Calculated properties

- MgZnO2(110) slab (P4/mmm), 12.6 Å thick: GGA-PBEsol ionization potential 4.4 eV
- aluminium nitride(110) slab (F-43m), 6.2 Å thick: GGA-PBEsol ionization potential 5.8 eV [observed: AlN (P63mc): ionisation energy = 9.5 eV (air-exposed epitaxial film, unchanged after sputter and anneal, synchrotron ARUPS)]